DFT results

Q: What does DFT-HSE06 give for Cs5Sc3Sb2Te10 (space group C2/m, #12)?
A: The calculated E_gap is 1.68 eV.